Simulation summary

DFT (r2SCAN) predicts that thortveitite-type Sc2Ge2O7 [C2/m] has an electron DOS mass of 2.78 m0, a density of states effective mass of holes mdh of 11.81 m0, a smallest splitting between the lowest and next conduction bands near the conduction band minimum of 0.26 eV, an electron effective mass in the lightest direction of 1.73 m0, a largest principal value of the conduction-band effective mass tensor of 3.44 m0 and an energy separation between the CBM and the opposite-spin conduction band edge of 0.00 eV.
Boltzmann equation in r²SCAN gives La₂I₃Cl₃ [P6̄] a ratio of coherence conductivity κc to total lattice thermal conductivity κL at 300 K (BTE with the r2SCAN functional) of 13.00 %, a ratio of κL in the most conductive direction to that in the least conductive at 300 K (Boltzmann transport, r²SCAN) of 2.10, a 300 K lattice thermal conductivity (LTC) in the lowest-κ direction from r2SCAN Boltzmann transport calculations of 0.61 W/(m K), a mean relative phonon linewidth at 300 K (BTE, r2SCAN) of 3.90 % and a r2SCAN direction-averaged lattice thermal conductivity κL at 300 K of 0.83 W/(m K).
r²SCAN+rVV10 predicts that LiSr3In [Cmcm] has an average interband ε2 from 800 to 2500 nm of 26.6, a mean absorption cross section per unit volume of a small sphere in water at wavelengths from 700 to 1350 nm of 8.2 μm² per μm³ and a mean absorption cross section per unit volume of a small sphere in water at wavelengths from 400 to 700 nm of 38.2 μm² per μm³.
DFT (r2SCAN) predicts that Cd₆FeO₈ [I4/mmm] has a bulk modulus of 134 GPa.
DFT (r2SCAN) predicts that Ba2Nb2O7 [P-1] has a modulus of rigidity (G) of 17 GPa and an E-modulus of 45 GPa.
DFT (r2SCAN) predicts that RbY₃S₄ [R3̄m] has an average volume per atom of 24.0 Å³/atom.
r²SCAN+rVV10 predicts that the BaTe₃ (100) surface [P4̄2₁m] has a VBM depth below vacuum of 5.29 eV.
DFT (r2SCAN) gives baddeleyite-type ScOF a high-frequency dielectric constant ε∞ (r2SCAN) of 3.51.